Calculated properties

| Formula | Method | Remark | Result |
|---|---|---|---|
| cubic K2SiF6(110)/orthorhombic Sr2Ta2O7(010) junction | r²SCAN+rVV10 | - | work of separation 0.527 J/m²; shortest distance across 2.43 Å; interface dipole 0.288 eV |
| YOI on HfS2 | r²SCAN+rVV10 with HSE06 band edges | this method failed a lab check: barrier for holes | hole barrier from the lower sheet into the upper -0.0269 eV |
| Fm-3m Ir(110) on P63/mmc Li3P(10-10), fit 3 | r²SCAN+rVV10 | this method failed a lab check: work of separation | work of separation 2.77 J/m² |
| tetragonal BaO2(001)/cubic Ba2MgWO6(100) junction | r²SCAN+rVV10 | - | work of separation 0.583 J/m²; shortest distance across 2.25 Å; interface dipole -0.616 eV |
| film of cubic Rh(100) on cubic SrO(100), lattice match 2 | r²SCAN+rVV10 with HSE06 band edges | this method failed a lab check: a barrier's change between two metals on one substrate | electron barrier 2.44 eV; hole barrier 2.33 eV |
| Al0.5625In0.4375As/Al0.75Ga0.25As0.6875Sb0.3125 on a (001) GaAs substrate | HSE06 + SOC | - | electron barrier from the first layer into the second 0.00394 eV; hole barrier from the first layer into the second -0.333 eV; calculated first layer's gap 1.67 eV; calculated second layer's gap 1.34 eV |
| CdTe/CdSe on CdSe0.5Te0.5(110) | HSE06 + SOC | - | electron barrier from the first layer into the second -0.874 eV; hole barrier from the first layer into the second 0.776 eV; calculated first layer's gap 1.22 eV; calculated second layer's gap 1.13 eV |
| cubic Cu(100)/tetragonal CaZnF4(001) junction | r²SCAN+rVV10 | - | shortest distance across 2.18 Å; interface dipole 0.450 eV |